First-principles data

At the DFT (LDA) level, CuZnGa2 in Cmcm (remark: doubtful: it includes the strain energy of another functional's geometry) shows an energy of formation of -0.01 eV per atom.
At the DFT (PBEsol) level, MnFe$_{5}$PtCo in Amm2 shows an energy of formation of 0.00 eV per atom.
At the DFT (LDA) level, GaAl2Sb3 in P3m1 (P3m1 order with 17% unlike pairs) (remark: doubtful: it includes the strain energy of another functional's geometry) shows an energy of formation of -0.13 eV per atom.
At the hybrid DFT (HSE06) level, Pd$_{4}$Ag$_{2}$ZnGa in P4/mmm shows an energy of formation of -0.55 eV per atom.
According to DFT (r2SCAN), Rb$_{2}$KCu$_{3}$Bi$_{2}$ in R$\bar{3}$m has an energy of formation of -0.15 eV per atom.
According to DFT (r2SCAN), CoNiAs in P4/nmm has an energy of formation of -0.16 eV per atom.
At the DFT (PBEsol) level, PtAuPb$_{2}$ in Pmma (remark: doubtful: it relaxed to a cell whose proportions differ from the given one's by over 8%) shows an energy of formation of -0.10 eV per atom.
At the MACE-MPA-0 (machine-learned potential) level, Pd9Ni2Te in P4/mmm shows an energy of formation of -0.04 eV per atom.
At the DFT (PBEsol) level, NbNi$_{2}$ in Fd$\bar{3}$m shows an energy of formation of -0.21 eV per atom.
At the PET-OMat-S (machine-learned potential) level, VNi$_{8}$ in I4/mmm shows an energy of formation of -0.12 eV per atom.
According to SevenNet-0 (machine-learned potential), AgBC$_{4}$N$_{4}$ (silver tetracyanoborate) in P$\bar{4}$3m has an energy of formation of 0.20 eV per atom.
According to MACE-MPA-0 (machine-learned potential), PbCdSe$_{2}$ in P4/mmm has an energy of formation of -0.20 eV per atom.